Task: estimate the ωB97X-D3(BJ) result for the saddle point for the gas-phase SiH2Br2 + BH3 → SiH3Br + BH2Br ligand-exchange reaction (singlet PES).
Answer: Si-Br distance (breaking bond) 2.46 Å, Si-Br Mayer bond order (breaking bond) 0.66, B-H distance (breaking bond) 1.25 Å, B-H Mayer bond order (breaking bond) 0.61, Si-H distance (forming bond) 1.80 Å and Si-H Mayer bond order (forming bond) 0.33